| Compound | Symmetry | Theory | mh* (harmonic average over directions) [m0] |
|---|---|---|---|
| titanium ruthenium telluride (TiRuTe) | F-43m | GGA-PBEsol | 0.610 |